First-principles data

We ran optB88-vdW//r²SCAN+rVV10 on the reaction Ru(EtCp)2 → Ru(EtCp)* + EtCp* (Ru(EtCp)2 = bis(ethylcyclopentadienyl)ruthenium) at a full inhibitor layer of 1-octanethiol (bound by OctSH → C8H17S* + ½ H2; 6.1 per nm²) on clean Cu(111) surface (1.48 nm² of surface per supercell) (remark: not checked against measurements; from a constrained structure, not a true saddle; the inhibitors move aside, over an unknown barrier) and found that its ΔE‡ relative to the separated reactants is 12.39 eV, its ΔE‡ (from the adsorbed state) is 13.05 eV and its transition-state destabilization by the inhibitor (positive if raised), inhibited minus uninhibited surface at their respective best sites is 12.62 eV.
We ran PBEsol with a finer k-mesh on r²SCAN+rVV10 geometries on a Hf0.5Zr0.5O2(001) thin-film capacitor (polar Pca21 phase, LaO-terminated LaNiO3(001) electrodes, short-circuited) (8 cation planes thick, ordered alloy, cubic perovskite LaNiO3 strained to fit the film, abrupt single-domain model, polarization counted from cubic fluorite) (remark: the same calculation in r2SCAN+rVV10 missed its lab check; the electrode is strained by up to 6.2%; an electrode reconstructed; includes any change in the interface's bonding) and found that its n-type Schottky barrier for P away from the electrode relative to P toward it is 0.30 eV.